{"formula": "silicon", "case": "complex of an O interstitial and substitutional In, charge 0, spin 1/2, about Cs symmetry, nucleus: Si with 4 Si at 2.35 to 2.37 Å, 3.73 Å from the atom with the most spin, mean of 2 alike", "xc": "r2SCAN on HSE06 geometries", "remark": "the isotropic part lacks core polarization", "²⁹Si isotropic hyperfine coupling constant [MHz]": -21.4, "²⁹Si anisotropic hyperfine parameter b (with A∥ = a + 2b) [MHz]": -4.52}